DFT results

beta-Si3N4 [P63/m] was studied in PET-MAD-S 1.6 (machine-learned potential), where its relative energy vs. the P31c polymorph equals -1.60 meV per atom.